Calculated properties

Task: estimate the HSE06 result for LiAgVF6 (No. 149) (remark: doubtful: the run may have ended in a false, metastable or unconverged electronic or spin state).
Answer: calculated bandgap energy 0.00 eV